hybrid DFT (HSE06) predicts that a neutral Ag-on-Co antisite defect in TaCo₄Ag in F-43m (24-atom cell) (remark: doubtful) has a cell spin magnetic moment of 23.5 μB.
DFT (r2SCAN) predicts that Co substituting for Pd in RaPdO3 in P63mc (1 in 6) (remark: doubtful) has a cell spin magnetic moment of 5 μB and a largest single-site spin moment (m_max) of 3.138 μB.